First-principles data

formula	system	functional	remark	result
amorphous InGaZnO4 with 6.9 OH per nm²	reaction O-AlMe(OiPr)* + H2O → O-Al(OH)(OiPr)* + CH4 (co-reactant's ligand exchange; following O-H* + AlMe2(OiPr) → O-AlMe(OiPr)* + CH4; the grafted Al is bonded to two O of the surface), 1.16 nm² cell	ωB97M-V//r2SCAN+rVV10	r2SCAN+rVV10 missed its lab check on barriers; one patch of a glass that a learned potential made	activation barrier from the adsorbed state 1.43 eV; relative energy of the transition state (zero = separated reactants) 0.57 eV; ΔE‡_rev (adsorbed products) 2.13 eV
clean TiN (100) facet	reaction Mo(cht)(CO)3 → C10H7MoO3* + H* (by C-H scission, on the surface's metal atoms; Mo(cht)(CO)3 = tricarbonyl(cycloheptatriene)molybdenum) at a full inhibitor layer of butanal (bound by butanal → C4H7O* + ½ H2; 5.6 per nm²), 1.78 nm² surface unit cell	rev-vdW-DF2//r2SCAN+rVV10	not checked against measurements; a higher saddle may lie on the way; its electronic state is in doubt	Ea from the adsorbed state 4.15 eV